{"compound": "V6Ga2CN", "space_group": "C2/m", "method": "SCAN", "density of states within about 0.4 eV of the Fermi energy [states/eV per atom]": 0.675}
{"compound": "monoclinic La3MoW2N6", "space_group": "C2/m, no. 12", "method": "r2SCAN", "bulk modulus B [GPa]": 194}
{"compound": "trigonal Mo3VSe3Te5", "space_group": "P3m1, no. 156", "system": "v_{Se}^{0} (site 1 of 3), 36-atom cell, from the pure elements", "method": "r2SCAN+rVV10", "remark": "doubtful: it includes the strain energy of another functional's geometry", "defect formation energy [eV]": 0.94}
{"compound": "RhTeBr", "space_group": "C2/m", "system": "sheet, 3 layers", "method": "r2SCAN+D3(BJ)-ATM", "directional harmonic mean hole mass ⟨1/mh*⟩⁻¹ [mₑ]": 1.888}